Calculated properties

MgZnHg2SeTe3 (Pmm2) by PBEsol → average nearest-neighbor distance around Hg (CN = 4) 2.775 angstrom
Cu3AsS4 (P-43m), W substituting for As, 1 in 4 by r²SCAN+SOC → energy of substitution -1.2 eV
CaY$_2$Zn$_2$ (P4/mbm), (1 0 1) slab, 11.8 Å film by r²SCAN+rVV10 → average DOS within approximately ±0.2 eV of the Fermi level 1.083 states/eV per atom
CsTlBr$_2$ (R$\bar{3}$m), neutral Cs vacancy, 28-atom cell by DSH (remark: doubtful: the k-mesh, or the interpolation on it, may be too coarse) → calculated widest DOS gap near the Fermi level E$_F$ 4.166 eV
Zr$_2$Ge (I4/mcm), (1 0 1) slab, 10.4 Å film by PBEsol → average DOS within approximately ±0.2 eV of the Fermi level 0.808 states/eV per atom
V$_4$Co$_5$ (I4/mmm) by SevenNet-0 (machine-learned potential) (remark: without LO-TO splitting) → highest-frequency Γ mode without LO–TO splitting 285 cm^-1
Mg$_4$Ag$_3$Al (P4/mmm) by LDA → average DOS within approximately ±0.4 eV of the Fermi level 0.306 states/eV per atom
MnCoAl$_{12}$ (Amm2), neutral Al vacancy (next to 10 Al and 1 Mn), 42-atom cell by r²SCAN+rVV10 → average DOS within approximately ±0.4 eV of the Fermi level 0.301 states/eV per atom
LiSr$_3$IrO$_6$ (R$\bar{3}$c), La at the Sr position, 1 in 12 by HSE06 (remark: doubtful: the cells may differ in a second way, such as a distortion that only some of them made, so their differences needn't come from the stated change) → energy of substitution -2.7 eV
Cd$_2$OSe (I$\bar{4}$2d), (1 1 0) slab, 5.9 Å film by HSE06 → calculated smallest valence-to-conduction band gap at the same k-point 2.078 eV
Mg$_2$Cd$_2$S$_3$Se (P4/mmm) by AM05 → average DOS within approximately ±0.4 eV of the Fermi level 0.095 states/eV per atom, modulus of rigidity (Hill average) 43.46 GPa, E$_{Hill}$ 109.2 GPa, elastic stiffness coefficient c$_{11}$ 142.0 GPa, elastic stiffness coefficient c$_{12}$ 40.09 GPa, elastic stiffness coefficient c$_{13}$ 40.57 GPa
Zr$_6$RuSi$_2$ (P$\bar{6}$2m) by r2SCAN → average DOS within approximately ±0.4 eV of the Fermi level 0.955 states/eV per atom, modulus of rigidity (Hill average) 45.33 GPa, E$_{Hill}$ 121.5 GPa, elastic stiffness coefficient c$_{11}$ 197.4 GPa, elastic stiffness coefficient c$_{12}$ 73.24 GPa, elastic stiffness coefficient c$_{13}$ 117.2 GPa
Pd$_7$Al$_3$ (C2/m), (1 1 0) slab, 7.7 Å film by r2SCAN → work function φ 4.5 eV
Sr$_2$MnAsO$_6$ (I4/m), neutral Mn vacancy, 40-atom cell by r2SCAN → total magnetization of the cell 9 μ_B, max. atomic spin moment m$_s$ 2.670 μ_B
Sc$_3$IrRh$_2$Sn$_3$ (P$\bar{6}$2m) by TM → average DOS within approximately ±0.2 eV of the Fermi level 0.665 states/eV per atom
Au$_2$Cu$_3$InSn$_6$ (R$\bar{3}$), (11$\bar{2}$0) slab, 11.2 Å film by PBEsol → specific surface energy 0.7 J/m²
Mg$_3$Zr$_3$Sc (Cmcm) by SOGGA11 → volume per atom 24 A^3/atom
Sr2PdAg (P4/mmm), (110) surface, 5.3 Å film by PET-OMAD-S (machine-learned potential) → specific surface energy 0.4 J/m²
Cu2CdSnTe4 (I-42m), Si substituting for Cd, 1 in 4 by r2SCAN (remark: doubtful) → energy of substitution 2.1 eV
Cd4HgSTe4 (R3m), (11-20) surface, 9.0 Å film by HSE06 → valence band maximum below the vacuum level 5.8 eV
CoNiSi$_2$ (Pmc2$_1$), (0 1 0) slab, 11.5 Å film by r2SCAN → mean distance to the closest neighbouring atom 2.235 angstrom, film thickness measured between the outermost atomic centers 10.57 angstrom, smallest interatomic separation 2.190 angstrom
Y$_3$Cu$_2$Al (P4/mmm), (1 1 0) slab, 4.9 Å film by PBEsol → calculated band-gap energy 0.0 eV
Ti$_6$Ga$_2$N (P4/mmm) by r²SCAN-L → average DOS within approximately ±0.4 eV of the Fermi level 1.066 states/eV per atom
Cr$_2$InCl$_6$ (P$\bar{3}$1m), (11$\bar{2}$0) slab, 12.4 Å film by r2SCAN → valence band maximum below the vacuum level 5.9 eV
Sr$_2$MgPd$_4$Sb$_3$ (P$\bar{4}$m2), neutral Sb vacancy (4-fold site), 30-atom cell, from the pure elements by PBEsol → defect formation enthalpy ΔH$_f$ 3.4 eV
Sr$_2$SnGe$_2$ (P4/mbm) by r²SCAN+SOC → average DOS within approximately ±0.4 eV of the Fermi level 0.421 states/eV per atom
TiNb$_2$Mo$_4$Al (R$\bar{3}$m) by LDA → average DOS within approximately ±0.4 eV of the Fermi level 0.977 states/eV per atom
Y$_4$Al$_3$GaO$_{12}$ (P$\bar{1}$) by PBEsol → formation energy -3.3 eV per atom
Hf2Zr3C2N3 (R3m) by PBEsol (remark: doubtful) → average DOS within approximately ±0.4 eV of the Fermi level 0.223 states/eV per atom
ZrPd$_2$Si$_2$ (Cmc2$_1$), (0 1 0) slab, 11.2 Å film by HSE06 → average DOS within approximately ±0.2 eV of the Fermi level 0.347 states/eV per atom
MnWIr$_6$ (P$\bar{6}$m2) by PBEsol+DMFT (remark: not the ground state) → largest persistent d-electron local moment in the paramagnet 2.571 μ_B, maximum equal-time d-shell moment 3.094 μ_B
RuNi$_4$ (I4/m), (1 1 0) slab, 4.0 Å film by HSE06 → work function φ 4.7 eV